SrSi2, (001) film, t ≈ 8 Å, outermost Si atoms replaced with Pb / AM05 / WF 3.27 eV
In2Ga2ScAlN6 [P1, no. 1] / B3LYP (remark: doubtful: it includes the strain energy of another functional's geometry) / mixing energy relative to InGaAlN3 and InGaScN3 in the P21 structure 13.22 meV atom⁻¹